Relaxed structures from a DFT study of P on Si's site next to P on Si's site in Si2N2O (Cmc21)

They can include metastable forms and reference structures, such as a clean host or a free molecule. Learned potentials proposed many of the starting structures, and made any amorphous part.

A periodic cell (N64O32P2Si62, charge +2), relaxed in HSE06:
160
Lattice="-4.4433 -8.2584 -9.7141 4.4433 8.2584 -9.7141 13.33 2.7528 0" pbc="T T T"
N 1.949 -0.677 -17.754
N 6.392 2.061 -17.759
N 11.381 2.072 -17.753
O 8.888 1.134 -17.245
O 13.324 3.905 -17.24
Si 1.565 0.834 -16.997
Si 7.319 0.832 -16.997
Si 10.462 0.828 -16.997
Si 11.753 3.583 -17.003
N 2.491 -2.071 -15.327
N 1.945 0.684 -15.326
N 6.933 0.667 -15.333
N 10.828 0.685 -15.316
N 2.504 3.433 -15.327
N 6.392 3.426 -15.33
N 11.382 3.433 -15.323
O 8.893 -1.154 -14.789
O -0.001 -1.146 -14.799
O 4.445 1.598 -14.804
O 8.879 4.36 -14.812
Si 1.572 -0.823 -14.572
Si 7.319 -0.836 -14.574
Si 10.464 -0.826 -14.561
Si 2.875 1.922 -14.57
Si 6.017 1.919 -14.573
Si 11.76 1.925 -14.579
Si 7.305 4.677 -14.576
Si 10.448 4.672 -14.587
N 2.491 -3.436 -12.899
N 6.387 -3.429 -12.914
N 1.938 -0.672 -12.896
N 6.922 -0.681 -12.908
N 10.849 -0.662 -12.878
N 2.491 2.081 -12.899
N 6.411 2.075 -12.905
N 11.391 2.084 -12.884
N 6.945 4.832 -12.9
N 10.815 4.811 -12.893
N 15.3 7.588 -12.905
O 0.008 -4.364 -12.378
O 4.461 3.891 -12.353
O 4.426 -1.61 -12.326
O 8.893 1.148 -12.329
O 13.325 3.919 -12.295
O 8.888 6.657 -12.33
Si 10.463 0.843 -12.155
Si 11.761 3.593 -12.173
Si 10.45 6.323 -12.163
Si -1.561 -4.679 -12.143
Si 1.58 -4.692 -12.144
Si 2.846 -1.928 -12.138
Si 6.009 -1.925 -12.138
Si 1.589 0.838 -12.137
Si 7.304 0.822 -12.142
Si 2.883 3.588 -12.139
Si 6.037 3.579 -12.145
Si 7.302 6.341 -12.144
N 1.964 -4.851 -10.474
N -1.935 -4.8 -10.465
N 6.917 -4.829 -10.473
N 2.388 -2.087 -10.477
N 6.428 -2.079 -10.476
N 1.953 0.684 -10.461
N 6.923 0.675 -10.474
N 2.491 3.435 -10.472
N 6.463 3.426 -10.476
N 6.952 6.191 -10.461
N 11.346 8.89 -10.477
N 15.28 8.938 -10.47
N 10.878 0.761 -10.433
N 11.325 3.436 -10.418
N 10.86 6.094 -10.449
O -0.007 -6.652 -9.956
O 4.429 -3.833 -9.975
O 8.911 -1.063 -9.974
O 4.451 1.642 -9.962
O 4.444 7.117 -9.959
O 13.336 7.087 -9.958
O -0.112 -1.012 -9.94
O 8.972 4.393 -9.927
Si -1.575 -6.328 -9.712
Si 1.565 -6.349 -9.714
Si 2.85 -3.584 -9.715
Si 6.01 -3.575 -9.715
Si 1.567 -0.803 -9.705
Si 7.318 -0.822 -9.717
Si 10.477 -0.828 -9.696
Si 2.88 1.939 -9.709
Si 6.026 1.926 -9.713
P 11.709 1.954 -9.698
Si 7.303 4.695 -9.704
P 10.466 4.7 -9.699
Si 6.011 7.443 -9.711
Si 11.786 7.427 -9.699
Si 14.914 7.432 -9.712
Si 16.198 10.185 -9.713
N 11.352 2.083 -8.119
N 10.844 4.824 -8.123
N -1.957 -6.18 -8.043
N 2.492 -3.437 -8.042
N 6.377 -3.436 -8.039
N 1.914 -0.69 -8.039
N 6.949 -0.688 -8.041
N 10.855 -0.672 -8.04
N 2.499 2.075 -8.037
N 6.395 2.069 -8.041
N 6.957 4.815 -8.038
N 11.384 7.568 -8.046
N 15.281 7.577 -8.038
O 13.328 3.897 -7.56
O 8.882 6.625 -7.55
O 0.005 -4.361 -7.538
O 4.434 -1.59 -7.525
O 8.884 1.16 -7.541
O 4.45 3.904 -7.53
Si -1.558 -4.687 -7.279
Si 1.576 -4.686 -7.287
Si 2.866 -1.931 -7.285
Si 6.008 -1.924 -7.288
Si 1.585 0.835 -7.282
Si 7.306 0.822 -7.283
Si 10.431 0.801 -7.279
Si 2.878 3.588 -7.279
Si 6.016 3.572 -7.28
Si 11.779 3.586 -7.294
Si 7.3 6.336 -7.281
Si 10.445 6.364 -7.287
N 11.347 3.42 -5.66
N 2.484 -2.072 -5.615
N 6.391 -2.076 -5.611
N 1.943 0.688 -5.615
N 6.94 0.672 -5.61
N 10.847 0.681 -5.631
N 2.503 3.442 -5.605
N 6.392 3.427 -5.611
N 10.857 6.163 -5.644
O -0.006 -1.121 -5.11
O 8.897 -1.141 -5.097
O 4.441 1.599 -5.092
O 8.879 4.367 -5.116
Si 1.571 -0.823 -4.859
Si 7.322 -0.837 -4.86
Si 10.471 -0.832 -4.856
Si 2.872 1.929 -4.853
Si 6.014 1.917 -4.856
Si 11.753 1.925 -4.859
Si 7.305 4.676 -4.857
Si 10.445 4.673 -4.863
N 1.949 -0.673 -3.186
N 6.949 -0.708 -3.174
N 2.483 2.082 -3.183
N 6.393 2.057 -3.184
N 11.361 2.084 -3.199
O 8.882 1.127 -2.655
O 13.319 3.897 -2.67
Si 1.562 0.836 -2.428
Si 7.311 0.814 -2.429
Si 10.46 0.829 -2.428
Si 11.746 3.585 -2.428
N 1.944 0.691 -0.756

A periodic cell (N64O32P2Si62), relaxed in HSE06:
160
Lattice="-4.4433 -8.2584 -9.7141 4.4433 8.2584 -9.7141 13.33 2.7528 0" pbc="T T T"
N 1.947 -0.677 -17.76
N 11.388 2.065 -17.754
N 6.401 2.092 -17.747
O 8.894 1.151 -17.225
O 13.329 3.896 -17.226
Si 1.572 0.831 -17.001
Si 7.321 0.846 -16.988
Si 10.47 0.817 -17.002
Si 11.759 3.56 -16.964
N 10.867 0.646 -15.352
N 2.49 -2.085 -15.34
N 1.967 0.672 -15.337
N 6.934 0.683 -15.318
N 2.476 3.441 -15.35
N 6.448 3.435 -15.319
N 11.4 3.405 -15.291
O 0.006 -1.162 -14.768
O 8.874 -1.15 -14.821
O 4.451 1.656 -14.77
Si 1.577 -0.84 -14.578
Si 7.304 -0.829 -14.57
Si 10.444 -0.83 -14.59
Si 2.861 1.936 -14.583
Si 6.037 1.936 -14.558
O 8.951 4.374 -14.65
Si 11.748 1.892 -14.505
Si 10.553 4.649 -14.468
Si 7.362 4.677 -14.539
N 2.497 -3.433 -12.904
N 6.414 -3.444 -12.913
N 2.043 -0.691 -12.93
N 6.946 -0.692 -12.893
N 10.756 -0.715 -12.867
N 11.258 1.905 -12.923
N 2.434 2.083 -12.919
N 6.448 2.067 -12.889
N 6.905 4.825 -12.887
N 15.299 7.597 -12.92
N 11.01 4.907 -12.819
O 13.309 3.546 -12.491
O -0.018 -4.337 -12.393
O 4.478 -1.64 -12.363
O 4.433 3.833 -12.383
O 8.867 6.622 -12.431
O 8.929 1.034 -12.312
Si 1.606 0.775 -12.173
P 10.482 0.802 -12.202
Si 2.846 3.577 -12.152
Si -1.579 -4.692 -12.143
Si 1.56 -4.656 -12.143
Si 6.046 -1.95 -12.134
Si 2.904 -1.94 -12.145
Si 7.316 0.797 -12.118
Si 6.013 3.566 -12.134
Si 7.297 6.325 -12.141
Si 10.437 6.403 -12.131
P 12.332 4.559 -11.722
N 10.843 0.7 -10.581
N -1.953 -4.822 -10.477
N 1.935 -4.798 -10.468
N 6.936 -4.836 -10.473
N 2.509 -2.067 -10.474
N 6.422 -2.094 -10.461
N 1.936 0.682 -10.488
N 6.92 0.668 -10.456
N 2.464 3.434 -10.483
N 6.383 3.426 -10.462
N 11.5 3.598 -10.487
N 6.949 6.183 -10.465
N 15.286 8.937 -10.479
N 11.383 8.983 -10.461
N 10.724 6.274 -10.429
O 0.003 -1.148 -9.987
O 8.893 -1.11 -9.956
O 4.426 1.613 -9.958
O 8.886 4.317 -9.952
O 4.449 7.111 -9.962
O -0.001 -6.63 -9.944
O 4.45 -3.898 -9.943
O 13.3 7.158 -9.928
Si 11.772 2.018 -9.844
Si -1.576 -6.33 -9.713
Si 1.57 -6.303 -9.703
Si 2.878 -3.571 -9.71
Si 6.027 -3.595 -9.695
Si 1.573 -0.832 -9.724
Si 7.313 -0.837 -9.694
Si 10.467 -0.808 -9.747
Si 2.851 1.931 -9.723
Si 6 1.92 -9.706
Si 7.315 4.666 -9.714
Si 10.435 4.722 -9.702
Si 6.02 7.429 -9.715
Si 14.882 7.435 -9.721
Si 11.729 7.473 -9.697
Si 16.205 10.178 -9.711
N 11.335 2.113 -8.152
N 10.872 -0.647 -8.089
N 15.276 7.57 -8.055
N -1.958 -6.173 -8.047
N 6.397 -3.453 -8.02
N 2.503 -3.423 -8.038
N 1.957 -0.684 -8.05
N 6.943 -0.699 -8.023
N 2.48 2.072 -8.049
N 6.384 2.063 -8.038
N 6.933 4.82 -8.046
N 10.819 4.859 -8.033
N 11.365 7.606 -8.025
O 0.013 -4.355 -7.497
O 4.461 -1.613 -7.496
O 8.883 1.136 -7.537
O 4.437 3.888 -7.521
O 13.324 3.882 -7.541
O 8.874 6.668 -7.525
Si -1.569 -4.661 -7.302
Si 1.591 -4.663 -7.268
Si 2.885 -1.921 -7.278
Si 1.567 0.821 -7.293
Si 7.312 0.819 -7.281
Si 10.47 0.857 -7.337
Si 2.862 3.579 -7.289
Si 6.012 3.576 -7.286
Si 11.741 3.589 -7.331
Si 7.306 6.331 -7.292
Si 10.445 6.359 -7.276
Si 6.032 -1.95 -7.247
N 10.856 0.692 -5.66
N 2.519 -2.081 -5.603
N 6.425 -2.097 -5.577
N 1.953 0.671 -5.621
N 6.931 0.682 -5.611
N 2.482 3.422 -5.612
N 6.393 3.431 -5.617
N 11.377 3.43 -5.65
N 10.821 6.193 -5.607
O 0.01 -1.147 -5.111
O 8.888 -1.113 -5.07
O 4.443 1.608 -5.093
O 8.889 4.352 -5.093
Si 1.582 -0.838 -4.86
Si 10.466 -0.805 -4.878
Si 2.868 1.916 -4.863
Si 6.015 1.929 -4.854
Si 11.766 1.931 -4.882
Si 7.315 4.674 -4.863
Si 10.463 4.671 -4.87
Si 7.31 -0.818 -4.838
N 1.944 -0.683 -3.184
N 6.912 -0.619 -3.173
N 2.494 2.066 -3.189
N 6.387 2.099 -3.182
N 11.388 2.074 -3.206
O 8.894 1.166 -2.665
O 13.335 3.899 -2.66
Si 1.575 0.823 -2.428
Si 10.468 0.837 -2.437
Si 7.318 0.871 -2.417
Si 11.763 3.571 -2.431
N 1.959 0.678 -0.759

A periodic cell (N64O32P2Si62, charge -2), relaxed in HSE06:
160
Lattice="-4.4433 -8.2584 -9.7141 4.4433 8.2584 -9.7141 13.33 2.7528 0" pbc="T T T"
N 1.925 -0.687 -17.753
N 11.377 2.073 -17.766
N 6.409 2.09 -17.75
O 8.898 1.142 -17.235
O 13.322 3.895 -17.22
Si 1.563 0.821 -16.987
Si 7.323 0.835 -16.995
Si 10.475 0.821 -16.999
Si 11.745 3.57 -16.971
N 2.465 -2.086 -15.325
N 1.98 0.665 -15.33
N 6.953 0.698 -15.318
N 10.861 0.658 -15.348
N 2.484 3.423 -15.339
N 11.354 3.407 -15.317
N 6.424 3.451 -15.323
O -0.012 -1.146 -14.805
O 8.876 -1.146 -14.814
O 4.467 1.64 -14.798
O 8.923 4.385 -14.754
Si 1.551 -0.831 -14.558
Si 7.305 -0.821 -14.575
Si 10.448 -0.816 -14.578
Si 2.878 1.924 -14.57
Si 6.043 1.946 -14.565
Si 7.356 4.694 -14.559
Si 11.736 1.923 -14.496
Si 10.525 4.7 -14.525
N 2.493 -3.437 -12.895
N 6.415 -3.437 -12.916
N 2.005 -0.699 -12.908
N 6.944 -0.678 -12.897
N 10.752 -0.721 -12.855
N 11.294 1.882 -12.912
N 2.535 2.059 -12.894
N 6.453 2.082 -12.895
N 6.929 4.837 -12.896
N 10.904 4.927 -12.895
N 15.292 7.578 -12.924
P 12.687 5.275 -12.822
O 13.377 3.733 -12.689
O -0.02 -4.349 -12.384
O 4.467 -1.635 -12.382
O 4.452 3.884 -12.376
O 8.874 6.669 -12.361
O 8.943 1.042 -12.31
Si 1.559 0.802 -12.185
P 10.507 0.81 -12.17
Si 2.868 3.573 -12.152
Si -1.585 -4.692 -12.131
Si 1.561 -4.668 -12.143
Si 2.891 -1.933 -12.141
Si 6.038 -1.939 -12.15
Si 7.331 0.814 -12.126
Si 6.029 3.586 -12.133
Si 7.321 6.336 -12.128
Si 10.459 6.346 -12.089
N 10.848 0.668 -10.557
N -1.956 -4.84 -10.466
N 1.934 -4.805 -10.467
N 6.923 -4.834 -10.486
N 2.518 -2.059 -10.469
N 6.408 -2.084 -10.477
N 1.908 0.681 -10.491
N 6.922 0.678 -10.471
N 2.483 3.435 -10.481
N 6.389 3.431 -10.46
N 6.915 6.177 -10.464
N 15.286 8.932 -10.489
N 11.397 8.969 -10.461
N 10.733 6.261 -10.396
N 11.494 3.51 -10.307
O 4.44 -3.901 -9.952
O 8.885 -1.132 -9.969
O 8.888 4.368 -9.961
O 4.435 7.126 -9.966
O 0.005 -6.641 -9.937
O 0.001 -1.256 -9.941
O 4.426 1.608 -9.946
O 13.314 7.154 -9.886
Si 11.775 2.02 -9.776
Si -1.572 -6.343 -9.705
Si 1.582 -6.32 -9.708
Si 2.868 -3.567 -9.715
Si 6.017 -3.589 -9.715
Si 1.537 -0.834 -9.729
Si 7.312 -0.828 -9.714
Si 10.461 -0.818 -9.738
Si 2.839 1.919 -9.73
Si 6.003 1.925 -9.706
Si 7.338 4.672 -9.709
Si 10.505 4.653 -9.735
Si 6.008 7.423 -9.71
Si 11.729 7.44 -9.698
Si 14.89 7.43 -9.72
Si 16.189 10.181 -9.721
N 6.397 -3.443 -8.052
N 1.945 -0.669 -8.053
N 6.934 -0.68 -8.057
N 10.84 -0.687 -8.07
N 2.477 2.077 -8.051
N 15.301 7.581 -8.056
N -1.956 -6.197 -8.04
N 2.485 -3.421 -8.044
N 11.414 2.023 -8.043
N 6.403 2.064 -8.04
N 6.936 4.824 -8.037
N 10.77 4.845 -8.001
N 11.361 7.6 -8.018
O 4.442 -1.612 -7.57
O 0.001 -4.375 -7.509
O 8.897 1.135 -7.51
O 4.448 3.877 -7.509
O 13.315 3.913 -7.508
O 8.857 6.705 -7.488
Si 11.724 3.574 -7.353
Si -1.58 -4.682 -7.295
Si 1.58 -4.667 -7.277
Si 2.872 -1.909 -7.298
Si 6.017 -1.929 -7.298
Si 1.55 0.833 -7.294
Si 7.323 0.813 -7.264
Si 10.484 0.826 -7.294
Si 2.868 3.579 -7.288
Si 6.027 3.57 -7.281
Si 7.297 6.334 -7.276
Si 10.431 6.344 -7.28
N 6.4 -2.072 -5.659
N 2.518 -2.062 -5.618
N 1.961 0.685 -5.622
N 6.902 0.655 -5.613
N 10.919 0.678 -5.637
N 2.481 3.434 -5.609
N 6.403 3.419 -5.611
N 11.382 3.439 -5.641
N 10.812 6.209 -5.599
O 8.919 -0.905 -5.285
O 0.03 -1.123 -5.087
O 4.438 1.628 -5.08
O 8.886 4.368 -5.082
Si 1.599 -0.821 -4.859
Si 10.474 -0.806 -4.888
Si 2.867 1.929 -4.859
Si 6.023 1.904 -4.855
Si 11.782 1.943 -4.885
Si 7.309 4.674 -4.856
Si 10.468 4.677 -4.879
Si 7.352 -0.888 -4.844
N 1.958 -0.678 -3.183
N 6.878 -0.621 -3.197
N 2.488 2.069 -3.185
N 6.391 2.093 -3.18
N 11.388 2.07 -3.206
O 8.891 1.153 -2.671
O 13.334 3.893 -2.653
Si 1.577 0.819 -2.425
Si 7.31 0.84 -2.429
Si 10.463 0.823 -2.449
Si 11.758 3.57 -2.44
N 1.958 0.672 -0.754

A periodic cell (N64O32P2Si62, charge +2), relaxed in DD-r2SCAN (31.1% exact exchange):
160
Lattice="-4.4162 -8.2106 -9.6588 4.4162 8.2106 -9.6588 13.2486 2.7369 0" pbc="T T T"
N 1.931 -0.675 -17.652
N 6.348 2.046 -17.657
N 11.317 2.057 -17.651
O 8.834 1.129 -17.152
O 13.243 3.884 -17.146
Si 1.554 0.829 -16.902
Si 7.275 0.827 -16.901
Si 10.398 0.823 -16.902
Si 11.682 3.562 -16.907
N 2.481 -2.057 -15.238
N 1.928 0.682 -15.238
N 6.897 0.664 -15.245
N 10.756 0.683 -15.228
N 2.495 3.416 -15.239
N 6.348 3.408 -15.242
N 11.318 3.415 -15.235
O 8.839 -1.15 -14.709
O -0.001 -1.142 -14.72
O 4.418 1.585 -14.723
O 8.825 4.332 -14.733
Si 1.562 -0.819 -14.49
Si 7.275 -0.832 -14.491
Si 10.4 -0.823 -14.479
Si 2.858 1.91 -14.488
Si 5.98 1.906 -14.49
Si 11.689 1.913 -14.497
Si 7.262 4.649 -14.494
Si 10.383 4.644 -14.506
N 2.481 -3.419 -12.825
N 6.342 -3.411 -12.839
N 1.92 -0.67 -12.822
N 6.885 -0.679 -12.834
N 10.779 -0.661 -12.804
N 2.481 2.067 -12.825
N 6.367 2.061 -12.831
N 11.327 2.07 -12.81
N 6.909 4.802 -12.825
N 10.743 4.78 -12.819
N 15.202 7.542 -12.831
O 0.008 -4.337 -12.312
O 4.399 -1.599 -12.258
O 8.839 1.143 -12.262
O 4.435 3.87 -12.286
O 8.835 6.62 -12.263
O 13.243 3.899 -12.227
Si -1.55 -4.652 -12.074
Si 1.57 -4.664 -12.076
Si 2.829 -1.916 -12.07
Si 5.971 -1.914 -12.069
Si 1.578 0.834 -12.069
Si 7.261 0.817 -12.073
Si 10.399 0.838 -12.087
Si 2.866 3.568 -12.071
Si 6 3.559 -12.077
Si 11.689 3.572 -12.104
Si 7.259 6.305 -12.075
Si 10.386 6.286 -12.095
N -1.918 -4.771 -10.405
N 1.948 -4.822 -10.413
N 6.88 -4.8 -10.412
N 2.375 -2.074 -10.416
N 6.386 -2.066 -10.416
N 1.938 0.682 -10.401
N 6.886 0.673 -10.413
N 10.811 0.757 -10.373
N 2.482 3.417 -10.411
N 6.42 3.408 -10.416
N 11.257 3.416 -10.358
N 10.791 6.059 -10.389
N 6.915 6.157 -10.401
N 11.282 8.84 -10.417
N 15.181 8.888 -10.41
O -0.007 -6.616 -9.903
O 4.402 -3.811 -9.924
O 8.858 -1.057 -9.922
O -0.112 -1.003 -9.887
O 4.425 1.631 -9.91
O 8.917 4.368 -9.873
O 13.255 7.044 -9.905
O 4.417 7.074 -9.907
Si -1.565 -6.293 -9.658
Si 1.555 -6.314 -9.66
Si 2.833 -3.564 -9.661
Si 5.973 -3.555 -9.661
Si 1.554 -0.799 -9.65
Si 7.276 -0.819 -9.662
Si 2.864 1.927 -9.655
Si 5.99 1.914 -9.658
Si 5.974 7.398 -9.657
Si 14.822 7.388 -9.657
Si 16.1 10.125 -9.658
Si 10.414 -0.824 -9.642
P 11.638 1.943 -9.644
Si 7.262 4.667 -9.649
P 10.401 4.672 -9.645
Si 11.715 7.383 -9.645
N 11.288 2.069 -8.072
N 10.772 4.793 -8.076
N -1.94 -6.146 -7.997
N 2.483 -3.42 -7.995
N 6.332 -3.418 -7.993
N 1.896 -0.689 -7.992
N 6.913 -0.686 -7.995
N 10.784 -0.67 -7.994
N 2.49 2.06 -7.991
N 6.351 2.055 -7.994
N 6.92 4.785 -7.992
N 11.32 7.522 -8
N 15.182 7.531 -7.991
O 0.006 -4.334 -7.5
O 4.408 -1.579 -7.487
O 8.831 1.156 -7.502
O 4.423 3.884 -7.492
O 13.247 3.876 -7.521
O 8.828 6.588 -7.512
Si 11.708 3.566 -7.253
Si -1.547 -4.659 -7.239
Si 1.566 -4.659 -7.247
Si 2.85 -1.919 -7.245
Si 5.971 -1.913 -7.247
Si 1.574 0.83 -7.242
Si 7.263 0.818 -7.243
Si 10.368 0.797 -7.239
Si 2.862 3.567 -7.238
Si 5.979 3.552 -7.24
Si 7.256 6.3 -7.241
Si 10.381 6.327 -7.246
N 2.474 -2.058 -5.582
N 6.347 -2.062 -5.578
N 1.926 0.686 -5.582
N 6.904 0.67 -5.577
N 10.776 0.679 -5.598
N 2.493 3.423 -5.572
N 6.347 3.409 -5.578
N 11.284 3.402 -5.627
N 10.785 6.129 -5.611
O -0.006 -1.118 -5.085
O 8.843 -1.137 -5.072
O 4.414 1.586 -5.068
O 8.825 4.338 -5.091
Si 1.56 -0.819 -4.832
Si 7.278 -0.833 -4.833
Si 10.407 -0.828 -4.829
Si 2.856 1.917 -4.826
Si 5.976 1.905 -4.829
Si 11.682 1.913 -4.831
Si 7.261 4.648 -4.83
Si 10.381 4.645 -4.836
N 1.932 -0.672 -3.167
N 6.912 -0.707 -3.156
N 6.349 2.042 -3.165
N 2.474 2.067 -3.164
N 11.297 2.07 -3.179
O 13.238 3.876 -2.658
O 8.828 1.122 -2.644
Si 1.552 0.831 -2.415
Si 7.267 0.809 -2.417
Si 10.396 0.825 -2.414
Si 11.674 3.565 -2.414
N 1.927 0.689 -0.751

A periodic cell (N64O32P2Si62), relaxed in DD-r2SCAN (31.1% exact exchange):
160
Lattice="-4.4162 -8.2106 -9.6588 4.4162 8.2106 -9.6588 13.2486 2.7369 0" pbc="T T T"
N 1.926 -0.675 -17.659
N 11.32 2.052 -17.653
N 6.352 2.08 -17.645
O 8.835 1.148 -17.13
O 13.243 3.877 -17.133
Si 1.558 0.828 -16.906
Si 7.272 0.843 -16.892
Si 10.402 0.816 -16.905
Si 11.685 3.542 -16.869
N 2.476 -2.071 -15.253
N 10.791 0.647 -15.263
N 2.46 3.424 -15.262
N 1.946 0.671 -15.25
N 6.891 0.682 -15.23
N 6.4 3.419 -15.231
N 11.333 3.389 -15.203
O 0.003 -1.156 -14.686
O 8.815 -1.143 -14.741
O 4.419 1.647 -14.688
O 8.892 4.346 -14.565
Si 1.564 -0.836 -14.496
Si 7.256 -0.823 -14.488
Si 10.375 -0.824 -14.508
Si 2.838 1.925 -14.501
Si 5.995 1.926 -14.476
Si 7.313 4.651 -14.457
Si 11.675 1.883 -14.422
Si 10.484 4.621 -14.385
N 2.025 -0.69 -12.857
N 2.484 -3.415 -12.83
N 6.367 -3.425 -12.839
N 6.905 -0.689 -12.819
N 10.681 -0.709 -12.793
N 11.189 1.893 -12.848
N 2.413 2.07 -12.846
N 6.4 2.054 -12.814
N 6.858 4.797 -12.813
N 15.195 7.554 -12.847
N 10.938 4.878 -12.744
O 13.223 3.523 -12.426
O 8.808 6.581 -12.368
O -0.023 -4.306 -12.328
O 4.448 -1.629 -12.296
O 4.398 3.81 -12.317
O 8.87 1.031 -12.244
Si -1.573 -4.661 -12.075
Si 1.544 -4.627 -12.075
Si 2.885 -1.929 -12.077
Si 6.006 -1.938 -12.066
Si 1.59 0.768 -12.106
P 10.412 0.8 -12.131
Si 5.968 3.546 -12.065
Si 2.821 3.558 -12.083
Si 7.248 6.29 -12.074
Si 10.367 6.369 -12.062
Si 7.267 0.795 -12.05
P 12.254 4.527 -11.664
N 10.767 0.699 -10.52
N -1.941 -4.79 -10.417
N 1.913 -4.767 -10.408
N 6.896 -4.805 -10.413
N 2.495 -2.052 -10.414
N 6.374 -2.079 -10.4
N 1.914 0.68 -10.429
N 6.877 0.667 -10.396
N 2.447 3.417 -10.422
N 6.333 3.409 -10.402
N 11.43 3.582 -10.429
N 6.908 6.15 -10.405
N 10.646 6.243 -10.368
N 11.314 8.935 -10.4
N 15.183 8.889 -10.419
O -0.005 -6.593 -9.892
O 4.418 -3.877 -9.891
O -0.002 -1.142 -9.935
O 8.834 -1.103 -9.905
O 4.393 1.603 -9.907
O 8.827 4.289 -9.9
O 4.418 7.069 -9.911
O 13.213 7.119 -9.872
Si 11.697 2.008 -9.79
Si -1.57 -6.292 -9.659
Si 2.857 -3.55 -9.655
Si 1.558 -0.827 -9.67
Si 10.398 -0.803 -9.692
Si 2.828 1.92 -9.67
Si 5.956 1.909 -9.652
Si 7.266 4.639 -9.66
Si 5.979 7.386 -9.661
Si 14.784 7.393 -9.666
Si 16.103 10.119 -9.657
Si 1.555 -6.266 -9.648
Si 5.985 -3.574 -9.641
Si 7.265 -0.832 -9.639
Si 10.365 4.697 -9.649
Si 11.652 7.432 -9.643
N 11.266 2.102 -8.107
N -1.945 -6.137 -8.001
N 2.489 -3.404 -7.992
N 6.348 -3.434 -7.973
N 1.936 -0.681 -8.003
N 6.902 -0.696 -7.976
N 10.796 -0.644 -8.043
N 6.335 2.049 -7.992
N 2.465 2.059 -8.003
N 6.891 4.791 -8
N 10.744 4.831 -7.989
N 15.173 7.527 -8.008
N 11.294 7.563 -7.978
O 0.008 -4.326 -7.457
O 4.43 -1.599 -7.458
O 8.824 1.134 -7.499
O 4.406 3.87 -7.483
O 13.238 3.863 -7.504
O 8.815 6.632 -7.487
Si -1.563 -4.631 -7.261
Si 1.552 0.819 -7.252
Si 10.4 0.855 -7.297
Si 11.666 3.571 -7.29
Si 7.258 6.296 -7.252
Si 1.576 -4.634 -7.228
Si 2.865 -1.908 -7.238
Si 5.99 -1.937 -7.206
Si 7.263 0.817 -7.241
Si 2.84 3.56 -7.249
Si 5.969 3.557 -7.245
Si 10.376 6.324 -7.236
N 2.505 -2.065 -5.57
N 1.931 0.67 -5.588
N 6.889 0.681 -5.578
N 10.78 0.692 -5.628
N 2.467 3.406 -5.579
N 6.344 3.414 -5.584
N 11.309 3.413 -5.618
N 10.745 6.16 -5.574
N 6.376 -2.082 -5.544
O 0.006 -1.142 -5.085
O 4.41 1.598 -5.068
O 8.831 4.325 -5.068
O 8.828 -1.108 -5.044
Si 10.396 -0.799 -4.851
Si 11.691 1.92 -4.855
Si 1.568 -0.832 -4.833
Si 7.261 -0.812 -4.811
Si 2.847 1.906 -4.836
Si 5.972 1.918 -4.827
Si 7.267 4.646 -4.836
Si 10.395 4.644 -4.843
N 1.924 -0.679 -3.166
N 6.868 -0.615 -3.154
N 2.479 2.055 -3.171
N 6.337 2.087 -3.163
N 11.319 2.062 -3.187
O 8.835 1.164 -2.654
O 13.25 3.879 -2.649
Si 1.56 0.821 -2.415
Si 10.398 0.834 -2.424
Si 7.269 0.869 -2.404
Si 11.689 3.552 -2.418
N 1.938 0.678 -0.754
